Q: What does PBEsol on HSE06 bands + SOC give for Sc2InN3 in I4/mmm (+1.2% uniaxial strain along [001])?
A: The spherically averaged electron mobility μ_n (300 K) is 298.2 cm² V⁻¹ s⁻¹, the electron mobility along the stress direction at 300 K is 0.207 cm² V⁻¹ s⁻¹, the average electron mobility perpendicular to the stress at 300 K is 447.2 cm² V⁻¹ s⁻¹ and the hole mobility parallel to the applied stress at 300 K is 0.912 cm² V⁻¹ s⁻¹.

Task: estimate the AM05 result for BNO4 in I-4.
Answer: cell volume per atom 8.1 Å3/atom

Q: What does HSE06@PBE give for CuAu-ordered GaAlN2 in P-4m2?
A: The computed E_g is 4.17 eV.

Task: estimate the HSEsol result for Na3As-type Na3Sb.
Answer: computed E_g 1.02 eV
Experiment gives it a band gap of 1.1 eV (hexagonal, n-type photocathode).

Task: estimate the PBEsol result for Ag.
Answer: bulk resistivity at room temperature 1.6 uOhm cm
In the lab, Ag (Fm-3m) shows a resistivity of 1.63 μΩ cm (bulk).

Q: What does CHGNet 0.3.0 (machine-learned potential) give for KTaO3 in Pm-3m (-1.2% biaxial strain in the (001) plane)?
A: The strain energy is 5.459 meV/atom and the mean in-plane stress (negative in compression) is -5.630 GPa.

Task: estimate the PBEsol result for cubic Na2S.
Answer: electron effective mass m* 0.28 m₀

Q: What does PBEsol give for blue gold (AuIn2) (ε_[001] = -1%, uniaxial)?
A: The average DOS within approximately ±0.2 eV of the Fermi level is 0.343 states/eV per atom, the mean carrier speed at the Fermi energy is 11.54 10⁵ m/s, the isotropically averaged Drude plasma energy is 7.397 eV, the Drude ħω_p (ab-plane component) is 7.409 eV, the c-axis Drude plasma frequency is 7.375 eV and the directionally averaged resistivity–mean free path product is 11.11 10⁻¹⁶ Ω m².